Calculations on wurtz-stannite Ag₂CdSiS₄ with PBEsol+D3 yield an atomic volume of 21.0 Å3/atom.
With DFT-PBEsol, we obtain for PdPt₃Ag (space group C2/c, No. 15) an atomic volume of 15.2 Å3/atom.